When CSiO4 (F-43m) is calculated with SevenNet-0+D3(BJ) (machine-learned potential) (remark: without LO-TO splitting), the maximum zone-center phonon frequency (no LO-TO splitting) is 1289 cm^-1.